Q: What does PBEsol give for CsCl-type BeCu(1 1 0) (film thickness 9.4 Å)?
A: The E_vac − EF is 5.22 eV.

Task: estimate the r²SCAN result for tetragonal MnFe₂Ni₂(1 1 0) (P4/mmm, no. 123) (film thickness 6.9 Å).
Answer: E_vac − EF 4.38 eV

Task: estimate the BLYP+D3(BJ) result for the (010) surface of CN (Pnnm) (13.2 Å film) (remark: doubtful).
Answer: E_vac − EF 4.04 eV

Task: estimate the HSEsol result for the (001) surface of LaRh4Sn6 (I-42m) (4.8 Å film).
Answer: E_vac − EF 4.62 eV

Task: estimate the MS-B86bl result for tetragonal Ag₃Te₂(0 0 1) (P4̄2₁m, no. 113) (film thickness 10.2 Å).
Answer: E_vac − EF 4.93 eV

Task: estimate the PBEsol result for hexagonal ordered HfSb₀.₂₅As₀.₅P₀.₂₅(112̄0) (P6̄m2, no. 187) (film thickness 7.5 Å).
Answer: E_vac − EF 4.17 eV

Q: What does WC give for tetragonal CaIrSn₃(1 0 0) (I4mm, no. 107) (film thickness 9.5 Å)?
A: The E_vac − EF is 4.04 eV.

Task: estimate the WC result for a (11-20) film of Rh2CoAl (about 8 Å thick, with Pt for the outermost Al).
Answer: E_vac − EF 4.56 eV

Q: What does BLYP give for the (100) surface of FeRh2Co (I-4m2) (3.6 Å film)?
A: The E_vac − EF is 4.12 eV.

Q: What does r²SCAN give for tetragonal Y₃Co₂Zn(1 1 0) (P4/mmm, no. 123) (film thickness 7.1 Å) (remark: doubtful)?
A: The E_vac − EF is 3.48 eV.

Task: estimate the PBEsol result for a (101̄0) surface slab of Sc₆MnAs₂ (~12 Å thick, indexed on the ordered crystal's axes, outermost Sc replaced by La).
Answer: E_vac − EF 2.60 eV

Q: What does HSE06 give for the (100) surface of Sn2HgBi2 (P-1) (8.8 Å film)?
A: The E_vac − EF is 4.30 eV.

Q: What does HSE06 give for tetragonal Sc₂Cu₂Sn(1 0 1) (P4/mbm, no. 127) (film thickness 7.8 Å)?
A: The E_vac − EF is 3.12 eV.

Task: estimate the r²SCAN result for orthorhombic VW(0 0 1) (Imma, no. 74) (film thickness 13.0 Å).
Answer: E_vac − EF 4.90 eV

Q: What does r²SCAN give for the (001) surface of Cr2As (P4/nmm) (18.7 Å film)?
A: The E_vac − EF is 3.60 eV.

Task: estimate the r2SCAN+rVV10 result for orthorhombic CoNiGe(1 0 0) (Pmc2₁, no. 26) (film thickness 9.4 Å).
Answer: E_vac − EF 4.81 eV

Q: What does LDA give for tetragonal LaIrSbO(1 0 1) (P4/nmm, no. 129) (film thickness 7.6 Å)?
A: The E_vac − EF is 3.88 eV.

Task: estimate the r2SCAN+rVV10 result for the (001) surface of IrNi3B2 (C2/m) (12.0 Å film).
Answer: E_vac − EF 4.70 eV

Q: What does r²SCAN give for cubic Sc₂IrAg(1 1 0) (Fm3̄m, no. 225) (film thickness 4.6 Å)?
A: The E_vac − EF is 3.47 eV.

Task: estimate the HSE06+D3(BJ) result for a freestanding sheet of tetragonal VSiTe (P4/nmm, no. 129) (3L).
Answer: E_vac − EF 4.52 eV

Task: estimate the HSE06 result for tetragonal Mg₂Y₃Sc(1 0 1) (P4/mmm, no. 123) (film thickness 13.9 Å) (remark: doubtful: the cells may differ in a second way, such as a distortion that only some of them made, so their differences needn't come from the stated change).
Answer: E_vac − EF 3.24 eV

Q: What does vdW-DF-cx give for trigonal ScHfN(112̄0) (P3m1, no. 156) (film thickness 8.0 Å)?
A: The E_vac − EF is 3.30 eV.

Task: estimate the WC result for monoclinic Sr₃NiAg(1 1 0) (C2/m, no. 12) (film thickness 12.0 Å).
Answer: E_vac − EF 1.49 eV

Task: estimate the MVS result for orthorhombic ordered W₀.₇₅Mo₀.₂₅C(1 0 0) (Imm2, no. 44) (film thickness 7.2 Å).
Answer: E_vac − EF 4.57 eV

Task: estimate the mBEEF result for a (100) surface slab of Nb₈V₂Mo (film thickness ~8 Å, plane indexed on the ordered lattice).
Answer: E_vac − EF 3.95 eV

Q: What does rev-vdW-DF2 give for the (11-20) surface of CoAg (P3m1) (8.1 Å film)?
A: The E_vac − EF is 4.53 eV.

Task: estimate the r²SCAN result for hexagonal NbAu₂(112̄0) (P6/mmm, no. 191) (film thickness 9.2 Å).
Answer: E_vac − EF 5.04 eV

Q: What does PBEsol give for monoclinic Y₃RhNi(0 1 0) (P2₁/m, no. 11) (film thickness 5.9 Å)?
A: The E_vac − EF is 2.79 eV.

Q: What does LDA give for the (100) surface of V5Mo (Cmmm) (8.5 Å film)?
A: The E_vac − EF is 4.90 eV.

Q: What does PBEsol give for MnP-type WP(1 1 0) (film thickness 7.0 Å)?
A: The E_vac − EF is 4.67 eV.

Task: estimate the v2-sregTM result for the (001) surface of ZrInSn (Cmcm) (10.4 Å film).
Answer: E_vac − EF 4.13 eV

Q: What does PBEsol give for rhombohedral Co₃Zn(112̄0) (R3̄m, no. 166) (film thickness 3.8 Å)?
A: The E_vac − EF is 4.25 eV.